Computed values

Formula  Theory  Remark  Elastic tensor component C11 [GPa]  Elastic tensor component C12 [GPa]  Elastic tensor component C13 [GPa]  Elastic tensor component C33 [GPa]  lab value
bcc lithium metal  LAK  from a calculation that gave no moduli  12.9  12.1  12.1  12.9  C11 13.5 GPa (cubic, single crystal, 298 K, adiabatic), C12 11.44 GPa (bcc, single crystal, 298 K)